monoclinic ZrO2 in P21/c, Te on O's site, charge +1, spin 1/2, on the O site with 3 Zr at a mean 2.09 Å, about C1 symmetry, nucleus: Zr with 6 O at 2.04 to 2.31 Å and 1 Te at 2.71 Å, 2.71 Å from the atom with the most spin
functional: PBEsol on HSE06 geometries
remark: this charge is never the stable one; the isotropic part lacks core polarization
⁹¹Zr anisotropic hyperfine coupling constant b (A∥ = a + 2b): -13.0 MHz

ordered Hf0.5Zr0.5O2 in Pc, #7, F_O-La_Hf pair, polar orthorhombic phase, Hf and Zr in alternate (001) planes, charge +1, spin 1/2, on the O site with 1 Hf and 2 Zr at a mean 2.11 Å, about C1 symmetry, nucleus: Zr with 7 O at 2.02 to 2.29 Å, 4.02 Å from the atom with the most spin
functional: HSE
remark: a lower, rearranged state exists; the isotropic part lacks core polarization
⁹¹Zr anisotropic hyperfine coupling constant b (A∥ = a + 2b): -5.53 MHz